## fcc Ti, (001) facet, 6.2 Å thick film
PW91 results
remark: doubtful: it includes the strain energy of another functional's geometry
surface energy γ: 1.61 J/m2
experiment: Ti (phase not stated): mean surface energy 1.69 J/m² (solid-vapor, at the melting point)

## monoclinic TiSnSe4 [P2/m, monoclinic], ultrathin sheet, 1 monolayer
PBE+D3(BJ) results
cleavage energy Ecl: 0.41 J/m2

## matlockite PbFCl, (100) facet, 8.0 Å thick film
SevenNet-0 (machine-learned potential) results
surface energy γ: 0.20 J/m2

## In2Al3As5 [Imm2]
GGA-PBEsol results
effective mass of electrons: 0.06 m₀

## monoclinic MgGeO3 [C2/m, monoclinic]
revPBE results
effective mass of electrons: 0.30 m₀

## monoclinic HfTi3O8 [Pm, monoclinic], neutral V_O (site 2 of 8), simulation box of 24 atoms
HSE06 hybrid DFT results
computed largest energy gap near the Fermi level: 3.116 eV
computed energy gap between occupied and unoccupied states: 1.125 eV

## monoclinic In3GaGeTe5 [C2, monoclinic], Bi_Te (site 5 of 5), substitution level 1/15
r2SCAN meta-GGA results
mean density of states in a window of roughly ±0.4 eV centred on EF: 0.369 states/eV per atom

## WMoTe4 [Pmn21], sheet, 4 layers
DFT-LDA results
computed bandgap: 0.00 eV